DFT results

## orthorhombic Cs$_2$MnS$_2$ in Ibam
DFT (PBEsol) results
magnetic moment: 1.00 μB/atom

## tetragonal Ga$_3$AlN$_2$As$_2$ in P$\bar{4}$m2
DFT (r2SCAN) results
remark: doubtful: it includes the strain energy of another functional's geometry
formation energy: -0.51 eV/atom